* bare W(110) surface, reaction C7H18NSi* → CH2* + C6H16NSi* at a full inhibitor layer of (diethylamino)trimethylsilane (bound by SiMe3(NEt2) → SiC7H18N* + ½ H2; 2.0 per nm²), 1.48 nm² supercell: transition-state theory on rev-vdW-DF2//r²SCAN+rVV10 (remark: r2SCAN+rVV10 missed its lab check on layers' densities and losses; faster ways of decomposing weren't searched; the product can fall back, so it assumes a further step that takes 1 s; the products may lie far above their lowest places; with estimated vibrations) log10 of the site-normalized net reaction rate in s⁻¹ at 150 °C, with competing channels neglected 5.7, log10 of the site-normalized net reaction rate in s⁻¹ at 250 °C, with competing channels neglected 4.5, log10 of the site-normalized net reaction rate in s⁻¹ at 350 °C, with competing channels neglected 3.6, log10 of the site-normalized net reaction rate in s⁻¹ at 450 °C, with competing channels neglected 3.0
* amorphous Si3N4 with 4.3 NH2 and 4.3 NH per nm², (cyclopentadienyl)tris(dimethylamido)hafnium adsorbed on a full inhibitor layer of butanoic acid (bound by nPrCOOH + NH2* → C4H7O2* + NH3; 4.3 per nm²), less one molecule per cell,, 1.16 nm² cell: ωB97M-V//r²SCAN+rVV10 (remark: not checked against measurements; one patch of a glass that a learned potential made; the slab has a lower form) molecular ΔE_ads (negative for binding) -1.04 eV
* bare Co(0001) surface, reaction C4H7O* + H2O → butanal + OH* at a full inhibitor layer of butanal (bound by butanal → C4H7O* + ½ H2; 6.1 per nm²), 1.47 nm² supercell: RPBE//r²SCAN+rVV10 (remark: r2SCAN+rVV10 missed its lab check on layers' densities and losses; other bonds change too) net reaction energy with reactants and products at infinite separation -0.44 eV, by-product desorption energy -2.18 eV
* bare Ru(0001) surface, reaction Ru(tmm)(CO)3 → Ru(tmm)(CO)2* + CO* (Ru(tmm)(CO)3 = tricarbonyl(trimethylenemethane)ruthenium) at a full inhibitor layer of butyltrihydroxysilane (bound by Si(nBu)(OH)3 → SiC4H11O3* + ½ H2; 5.1 per nm²), 1.57 nm² supercell, gas pressure 10 Pa: transition-state theory on r²SCAN+rVV10 (remark: not checked against measurements; a structure isn't fully relaxed; from a constrained structure, not a true saddle; the final products' energy is unknown; the inhibitors move aside, over an unknown barrier; with estimated vibrations) log10 of the site-normalized net reaction rate in s⁻¹ at 150 °C, with competing channels neglected -63.5, log10 of the site-normalized net reaction rate in s⁻¹ at 250 °C, with competing channels neglected -51.6, log10 of the site-normalized net reaction rate in s⁻¹ at 350 °C, with competing channels neglected -43.5
* wurtzite CoO(0001) with 5.7 bridging OH per nm² (a model of cobalt's native oxide), reaction MoO2Cl2 → MoO2Cl* + Cl* at a full inhibitor layer of acetylacetone (enol) (bound by Hacac + OH* → C5H7O2* + H2O; 2.8 per nm²), less one molecule per cell,, 1.40 nm² cell: rev-vdW-DF2//r²SCAN+rVV10 (remark: not checked against measurements; from a constrained structure, not a true saddle; this method nearly closes the oxide's gap) E_TS relative to the separated reactants -2.31 eV, E_TS(inhibited) − E_TS(uninhibited), each at its best site -0.24 eV
* amorphous Al2O3 with 7.2 OH per nm², reaction [C6H6N]* + ZnEt2 → Et* + [C6H6N]ZnEt (ZnEt2 = diethylzinc) at a full inhibitor layer of aniline (bound by aniline + OH* → C6H6N* + H2O; 4.5 per nm²), 1.11 nm² cell, gas at 10 Pa: transition-state theory on r²SCAN+rVV10 (remark: not checked against measurements; a higher saddle may lie on the way; one patch of a glass that a learned potential made; the slab has a lower form; with estimated vibrations) log10 of the site-normalized net reaction rate in s⁻¹ at 150 °C, with competing channels neglected -25.7, log10 of the site-normalized net reaction rate in s⁻¹ at 250 °C, with competing channels neglected -21.1, log10 of the site-normalized net reaction rate in s⁻¹ at 350 °C, with competing channels neglected -17.9
* amorphous HfO2 with 6.7×10¹⁴ OH/cm², reaction SiMe3(NHSiMe3) → SiMe3* + NHSiMe3* (with one of the surface's OH pulled off it and onto the Si, so that the unit has no bond to the surface; SiMe3(NHSiMe3) = hexamethyldisilazane), 1.19 nm² supercell, gas pressure 10 Pa: transition-state theory on ωB97M-V//r²SCAN+rVV10 (remark: r2SCAN+rVV10 missed its lab check on sticking probabilities; one patch of a glass that a learned potential made; with estimated vibrations) base-10 logarithm of the unimolecular rate constant from the adsorbed state in s⁻¹ at 250 °C 0.4
* Si(110) covered by a monolayer of hydrogen (one atom bound to each uppermost Si), methoxo(methyl)bis(methylcyclopentadienyl)hafnium adsorbed, 1.25 nm² supercell: r²SCAN+rVV10 (remark: not checked against measurements) molecular ΔE_ads (negative for binding) -0.57 eV
* amorphous SiO2 with 4.1 F per nm², reaction MoOCl4 → MoOCl3* + Cl*, 1.45 nm² cell, gas at 10 Pa: transition-state theory on r²SCAN+rVV10 (remark: this method missed its lab check on sticking probabilities; one patch of a glass that a learned potential made; the slab has a lower form; with estimated vibrations) log10 of the site-normalized net reaction rate in s⁻¹ at 150 °C, with competing channels neglected -25.7, log10 of the site-normalized net reaction rate in s⁻¹ at 250 °C, with competing channels neglected -21.0, log10 of the site-normalized net reaction rate in s⁻¹ at 350 °C, with competing channels neglected -17.8, log10 of the site-normalized net reaction rate in s⁻¹ at 450 °C, with competing channels neglected -15.4
* bare Pt(111) surface, reaction Hf(MeCp)2Me(OMe) → C14H19HfO* + H* (by C-H scission; Hf(MeCp)2Me(OMe) = methoxo(methyl)bis(methylcyclopentadienyl)hafnium), 1.07 nm² supercell, gas pressure 10 Pa: transition-state theory on r²SCAN+rVV10 (remark: this method missed its lab check on sticking probabilities; its electronic state is in doubt; with estimated vibrations) base-10 logarithm of the Arrhenius A factor for reaction from the adsorbed precursor state in s⁻¹ at 250 °C 13.1, base-10 logarithm of the unimolecular rate constant from the adsorbed state in s⁻¹ at 250 °C 6.2
* bare Mo(110) surface, reaction [C4H9S]* + InCp → C5H5* + [C4H9S]In (InCp = (cyclopentadienyl)indium) at a full inhibitor layer of butanethiol (bound by BuSH → C4H9S* + ½ H2; 5.9 per nm²), less one molecule per cell,, 1.54 nm² supercell, gas pressure 10 Pa: transition-state theory on r²SCAN+rVV10 (remark: not checked against measurements; from a constrained structure, not a true saddle; with estimated vibrations) log10 of the site-normalized net reaction rate in s⁻¹ at 150 °C, with competing channels neglected -19.6, log10 of the site-normalized net reaction rate in s⁻¹ at 250 °C, with competing channels neglected -14.7, log10 of the site-normalized net reaction rate in s⁻¹ at 350 °C, with competing channels neglected -11.4
* bare (100) face of TiN, Co(CO)3(NO) adsorbed on a full inhibitor layer of aniline (bound by aniline → C6H6N* + ½ H2; 4.5 per nm²), less one molecule per cell,, 1.78 nm² supercell, gas pressure 10 Pa: transition-state theory on r²SCAN+rVV10 (remark: not checked against measurements; it binds more strongly between the inhibitors; rates may be too high at low temperature; with estimated vibrations) log10(equilibrium coverage) of the molecularly adsorbed species at 250 °C, as a fraction of sites and with reactions neglected -8.5
* bare Cu(111) surface, reaction [C5H4N]* + Ru(tmm)(CO)3 → [C5H4N]Ru(tmm)(CO)2* + CO (Ru(tmm)(CO)3 = tricarbonyl(trimethylenemethane)ruthenium) at a full inhibitor layer of pyridine (bound by pyridine → C5H4N* + ½ H2; 4.7 per nm²), less one molecule per cell,, 1.48 nm² supercell, gas pressure 10 Pa: transition-state theory on r²SCAN+rVV10 (remark: not checked against measurements; from a constrained structure, not a true saddle; with estimated vibrations) base-10 logarithm of the Arrhenius A factor for reaction from the adsorbed precursor state in s⁻¹ at 250 °C 12.6, base-10 logarithm of the unimolecular rate constant from the adsorbed state in s⁻¹ at 250 °C -18.2
* bare copper (Cu(111)) versus amorphous Al2O3 with F at 7.2 per nm², initial uptake of tetrakis(tert-butoxo)hafnium with no inhibitor, precursor supplied at 10 Pa: transition-state theory on rev-vdW-DF2//r²SCAN+rVV10 (no better than guessing on published processes) (remark: this method missed its lab check on sticking probabilities; first steps on ideal surfaces, not a film's selectivity; one patch of a glass that a learned potential made; the limits are for a further step that takes 1 s or no time; the slab has a lower form; this approach missed its lab check on selectivity; uptake on fluorinated Al2O3 may be too high) lower limit of the decimal logarithm of the uptake rate on Cu(111) relative to that on fluorine-treated Al2O3 at 250 °C -7.8, lower limit of the decimal logarithm of the uptake rate on Cu(111) relative to that on fluorine-treated Al2O3 at 350 °C -9.7, upper limit of log10 of the uptake rate on Cu(111) over that on fluorinated Al2O3 at 250 °C -4.9, upper limit of log10 of the uptake rate on Cu(111) over that on fluorinated Al2O3 at 350 °C -5.4
* hydroxylated hexagonal La2O3(0001), with 10.0 OH per nm², MoCl5 adsorbed on a full inhibitor layer of aniline (bound by aniline + OH* → C6H6N* + H2O; 3.3 per nm²), 1.20 nm² cell, gas at 10 Pa: transition-state theory on HSE06-D3(BJ)//r²SCAN+rVV10 (remark: not checked against measurements; the adsorbed precursor is ionized, so this holds only at about one per cell; the slab has a lower form; the surface has many forms, and lower ones may exist; with estimated vibrations) log10(equilibrium coverage) of the molecularly adsorbed species at 400 °C, as a fraction of sites and with reactions neglected -4.1